ωB97M-V//PBE0-D3(BJ) predicts that the gas-phase reaction SnH3(iBu) → SnH4 + Me2C=CH2 (remark: not checked against measurements) has an activation enthalpy at 298 K (one step) of 310.0 kJ/mol, a Gibbs energy of activation at 298 K and 1 bar (one step) of 314 kJ/mol, a Gibbs energy of activation at 500 K and 1 bar (one step) of 315 kJ/mol and a Gibbs energy of activation at 700 K and 1 bar (one step) of 316 kJ/mol. CCSD(T)//ωB97X-D3(BJ) predicts that dissociative attachment (e + IrH → Ir⁻ + H, gas phase) (remark: not checked against measurements) has a thermochemical threshold energy at 0 K of 1.40 eV.